* Cu2TiSe3 [C2/m], Se vacancy, site 4i at 0.42 0 0.64: r2SCAN with HSE06 band edges zero-phonon transition energy for electron capture by the q = +2 defect 0.44 eV, relaxation energy E_rel (electron capture, initial charge +2) 0.14 eV, mean phonon energy of the q → q − 1 electron-capture transition with q = +2 18 meV, Huang–Rhys factor S (lower bound, electron capture, q = +2) 7.6, classical barrier height E_b for radiationless electron capture at defect charge +2 0.17 eV, emission maximum assuming radiative electron capture by a center of charge +2 0.30 eV
* Heusler Ru2TiSn, Ga_Sn: r2SCAN with HSE06 band edges (remark: Its formation energy is below zero at every Fermi level, so either the crystal takes up this defect in bulk, or a competing phase that would limit it isn't listed) ε(0/-1) − E_v 0.00 eV, E_c − ε(0/-1) 0.67 eV
* m-hafnium oxide, nearest-neighbor Sr_Hf–Ba_Hf pair: HSE (remark: the host may rearrange around Ba_Hf–Sr_Hf(0); the host may rearrange around Ba_Hf(+1); a lower state of Ba_Hf(+1) may be missing; the host may rearrange around Sr_Hf(+2)) pair binding energy for Fermi level at the host's own trapped hole's level (> 0 is attractive) 0.41 eV
* DyPtSb [F-43m], O on Sb's site: r2SCAN with HSE06 band edges zero-phonon transition energy for electron capture by the q = 0 defect 0.53 eV, relaxation energy E_rel (electron capture, initial charge 0) 0.11 eV, emission maximum assuming radiative electron capture by a center of charge 0 0.42 eV, emission FWHM at 300 K for electron capture in charge state 0 0.18 eV